Crystal, Symmetry, Case, Theory, Result
Rh2Ge, Pnma, -, HSE06, calculated energy band gap 0.00 eV
AgLuTe2, "P-3m1, #164", "(10-10) slab, 11.1-Å-thick slab", r²SCAN+SOC, surface formation energy 0.52 J m⁻²